(010)-oriented Ru₂PAs surface [#31], 5.6 Å thick film; SevenNet-0 (machine-learned potential); γ_surf 1.2 J m-2
(110)-oriented zinc-blende gallium(III) antimonide surface, 4.3 Å thick film; DFT (PBE) (remark: doubtful: it includes the strain energy of another functional's geometry); γ_surf 0.3 J m-2
(101̄0)-oriented W₂Ta surface [#164], 3.9 Å thick film; PET-MAD-S 1.6 (machine-learned potential); γ_surf 3.4 J m-2
Cd3ZnS2Se2 [Cm], (010) surface, 4.1 Å film; PET-OMAD-S (machine-learned potential); γ_surf 0.3 J m-2
B2 NiAl [Pm-3m], (110) surface, 8.1 Å film; PET-OMat-S (machine-learned potential); γ_surf 1.6 J m-2
(101̄0)-oriented Hf₃Sb₂S₃ surface [#189], 6.2 Å thick film; PET-MAD-S 1.6 (machine-learned potential); γ_surf 1.5 J m-2
(110)-oriented TiTaC₂ surface [#123], 8.8 Å thick film; DFT (LDA) (remark: doubtful: it includes the strain energy of another functional's geometry); γ_surf 1.9 J m-2
(112̄0)-oriented PtCoO₂ surface [#166], 4.3 Å thick film; DFT (PBE); γ_surf 1.6 J m-2
TiTaSi4 [F222], (110) surface, 4.1 Å film; DFT (PBEsol); γ_surf 2.2 J m-2
greenockite (cadmium(II) sulfide), (112̄0) surface plane, 4.1 Å thick film; PBEsol+D3; γ_surf 0.6 J m-2
(110)-oriented B2 RuTi surface, 12.9 Å thick film; DFT (PBE) (remark: doubtful: it includes the strain energy of another functional's geometry); γ_surf 2.6 J m-2
(100)-oriented GaAl₄Sb₅ surface [#44], 4.4 Å thick film; DFT (r2SCAN); γ_surf 0.5 J m-2
C40 TaSi2 [P6222], (0001) surface, 11.0 Å film; DFT (PBEsol) (remark: doubtful: it includes the strain energy of another functional's geometry); γ_surf 2.7 J m-2
(112̄0)-oriented FeNiAs₄ surface [#166], 4.1 Å thick film; RPBE (remark: doubtful: it includes the strain energy of another functional's geometry); γ_surf 0.3 J m-2
Al5PAs4 [R3m], (11-20) surface, 4.0 Å film; PET-OMat-S (machine-learned potential); γ_surf 0.6 J m-2
(101)-oriented ThCr2Si2-type BaRh₂As₂ surface, 11.5 Å thick film; DFT (PBEsol); γ_surf 0.9 J m-2
(111)-oriented MgIn₃ surface [#221], 5.4 Å thick film; PET-OMat-S (machine-learned potential); γ_surf 0.4 J m-2
(001)-oriented RuNi₃ surface [#59], 8.6 Å thick film; DFT (PBEsol); γ_surf 2.8 J m-2
(110)-oriented B2 AlPd surface, 10.8 Å thick film; PW91 (remark: doubtful: it includes the strain energy of another functional's geometry); γ_surf 1.1 J m-2
(112̄0)-oriented Mo₃Ru₃Co surface [#160], 5.4 Å thick film; DFT (PBEsol); γ_surf 2.8 J m-2
(100)-oriented CaCdF₄ surface [#59], 7.8 Å thick film; DFT (PBE); γ_surf 0.5 J m-2
CdO [Fm-3m], (110) surface, 11.8 Å film; DFT (r2SCAN) (remark: doubtful: it includes the strain energy of another functional's geometry); γ_surf 1.5 J m-2 [experimental value: CdO (Fm-3m): mean surface energy 0.5 J/m² (rough surface enthalpy from heat of dissolution of powder, heat of solution calorimetry)]
(100)-oriented MoFeGa surface [#107], 7.1 Å thick film; DFT (PBEsol) (remark: doubtful); γ_surf 3.0 J m-2
(100)-oriented PtNiGe surface [#119], 7.7 Å thick film; MACE-MPA-0 (machine-learned potential) (remark: doubtful); γ_surf 1.2 J m-2
(100)-oriented Y₄SeSTe₄ surface [#44], 6.7 Å thick film; DFT (r2SCAN) (remark: doubtful: it includes the strain energy of another functional's geometry); γ_surf 0.7 J m-2
FeCo2Pd2 [C2/m], (100) surface, 10.9 Å film; PET-OMat-S (machine-learned potential); γ_surf 2.0 J m-2
In3PAs2 [P3m1], (11-20) surface, 8.5 Å film; optB88-vdW (remark: doubtful: it includes the strain energy of another functional's geometry); γ_surf 0.6 J m-2
(010)-oriented SiGe₂N₄ surface [#11], 7.6 Å thick film; DFT (PBEsol); γ_surf 2.4 J m-2
(001)-oriented B20 AlPt surface [#198], 4.9 Å thick film; DFT (r2SCAN) (remark: doubtful: it includes the strain energy of another functional's geometry); γ_surf 1.5 J m-2
(100)-oriented Lu₂Si₃N₄O₃ surface [#113], 11.4 Å thick film; DFT (r2SCAN); γ_surf 2.8 J m-2
ω-Zr [P6/mmm], (0001) surface, 14.5 Å film; DFT (PBE) (remark: doubtful: it includes the strain energy of another functional's geometry); γ_surf 2.0 J m-2 [experimental value: Zr (α (hcp), P63/mmc): mean surface energy 1.9 J/m²]
(010)-oriented Ni₂GeSi surface [#11], 6.8 Å thick film; WC (remark: doubtful: it includes the strain energy of another functional's geometry); γ_surf 1.9 J m-2